Computed values

crystal, case, theory, remark, result
interstitial H in amorphous In2O3 (in cells of 150 atoms), "150-atom supercell, sample 1, E_F at the CBM, referenced to ½H2", HSE06 (relaxed in HSE06), a learned potential made the glass; not checked against measurements, "formation energy at the most stable site (charge +1) -1.70 eV; formation energy at the most stable site (charge -1, counting only the hydride at -1) 1.24 eV"
"hydrogen interstitial defect in a-In-Sn-O, In/Sn = 5/1", "155-atom supercell, sample 6, E_F at the CBM, referenced to ½H2", DD-PBE0, a learned potential made the glass; not checked against measurements, "formation energy at the most stable site (charge +1) -1.47 eV; formation energy at the most stable site (charge -1, counting only the hydride at -1) 1.09 eV"
interstitial H in amorphous In-W-Zn oxide (In:W:Zn = 3:1:2), "155-atom sample no. 6, Fermi level at the conduction band minimum, against ½H2", r2SCAN meta-GGA, a learned potential made the glass; not checked against measurements, "formation energy at the most stable site (charge +1) -0.79 eV; formation energy at the most stable site (charge -1, counting only the hydride at -1) -0.21 eV"
interstitial H in amorphous In-Ga-Sn-O with an In:Ga:Sn atomic ratio of 4:1:1, "155-atom supercell, sample 4, E_F at the CBM, referenced to ½H2", HISS, a learned potential made the glass; not checked against measurements, "formation energy at the most stable site (charge +1) -1.37 eV; formation energy at the most stable site (charge -1, counting only the hydride at -1) 0.53 eV"
interstitial H in amorphous In-Hf-Zn oxide (In:Hf:Zn = 3:1:2), "145-atom sample no. 5, Fermi level at the conduction band minimum, against ½H2", HSE06 hybrid DFT, a learned potential made the glass; not checked against measurements, "formation energy at the most stable site (charge +1) -0.73 eV; formation energy at the most stable site (charge -1, counting only the hydride at -1) 0.52 eV"
"hydrogen interstitial defect in a-In-Ge-O, In/Ge = 5/1", "155-atom supercell, sample 3, E_F at the CBM, referenced to ½H2", HISS, a learned potential made the glass; not checked against measurements, "formation energy at the most stable site (charge +1) -0.91 eV; formation energy at the most stable site (charge -1, counting only the hydride at -1) 0.55 eV; formation energy at the most stable site (charge -1, as a hydroxyl beside two trapped electrons) -0.08 eV"
interstitial H in amorphous In-Ga-Mg-O with an In:Ga:Mg atomic ratio of 1:1:1, "mean over samples, Fermi level at the conduction band minimum, against ½H2", HSE06 (relaxed in HSE06), a learned potential made the glass; not checked against measurements, "formation energy at the most stable site (charge +1) -0.73 eV; formation energy at the most stable site (charge -1, counting only the hydride at -1) 0.39 eV"